{"compound": "LaPd₂Ga₂ intermetallic", "space_group": "P4/nmm, tetragonal", "method": "r2SCAN", "mean phonon frequency (La) [cm-1]": 85, "mean phonon frequency (Pd) [cm-1]": 112, "mean phonon frequency (Ga) [cm-1]": 150}
{"compound": "lead selenide (PbSe)", "space_group": "Cmcm, orthorhombic", "system": "electron carriers", "method": "r2SCAN + spin-orbit coupling", "remark": "The undoped crystal's own electrons and holes change the coefficient by 10 μV/K or more up to 10¹⁹ per cm³ at 900 K, and the second set's often at heavier doping and lower temperature too. Those values hang on the gap, and on giving electrons and holes the same relaxation time. r2SCAN usually makes a gap too narrow. HSE06 gives these bands a gap of 0.88 eV", "highest power factor over relaxation time (300 K) [×10¹⁰ W/(m K² s)]": 18, "highest power factor over relaxation time (600 K) [×10¹⁰ W/(m K² s)]": 56, "highest power factor over relaxation time (900 K) [×10¹⁰ W/(m K² s)]": 95}
{"compound": "ordered ZnGeAs₀.₅P₁.₅", "space_group": "C2, monoclinic", "method": "r2SCAN", "highest polar longitudinal frequency [cm-1]": 393}
{"compound": "PtSe2F", "space_group": "P-1", "method": "r2SCAN+rVV10", "isochoric specific heat at 298 K [J/(g K)]": 0.248}
{"compound": "AgTi₃S₆ (silver titanium sulfide)", "space_group": "P3̄1c, trigonal", "method": "r2SCAN", "electron phonon coupling lambda": 0.32, "three lowest branches share of lambda [%]": 3, "superconducting temperature [K]": 0.00, "superconducting temperature anisotropic [K]": 0.00, "Sommerfeld coefficient with phonon enhancement [mJ/(K² mol of formula units)]": 12, "states of both spins at Fermi level [per eV per atom]": 0.38}
{"compound": "Ag₂MgF₈ (silver magnesium fluoride)", "space_group": "P2₁/c, monoclinic", "system": "at T = 300 K", "method": "r2SCAN", "median free path (heat carriers) [nm]": 12, "median speed (heat carriers) [km/s]": 1.9, "median lifetime (heat carriers) [ps]": 6.2}
{"compound": "lead dioxide (PbO₂)", "space_group": "Pnma, orthorhombic", "system": "positive charge carriers (holes)", "method": "r2SCAN + spin-orbit coupling", "remark": "The undoped crystal's own electrons and holes change the coefficient by 10 μV/K or more up to 10²¹ per cm³ at 300 K, up to 10²¹ at 600 K and up to 10²¹ at 900 K, and the second set's often at heavier doping and lower temperature too. Those values, of which some even have their sign reversed, hang on the overlap, and on giving electrons and holes the same relaxation time. r2SCAN can close a real gap. HSE06 gives these bands a gap of 0.50 eV", "Seebeck coefficient at 600 K (doping 1e+18 per cm³) [μV/K]": -52, "Seebeck coefficient at 600 K (doping 1e+19 per cm³) [μV/K]": -49, "Seebeck coefficient at 600 K (doping 1e+20 per cm³) [μV/K]": -19, "Seebeck coefficient at 600 K (doping 1e+21 per cm³) [μV/K]": 155}
{"compound": "BiSbTe₃", "space_group": "P2/m, monoclinic", "method": "r2SCAN and r2SCAN+rVV10", "static dielectric constant": 107.0}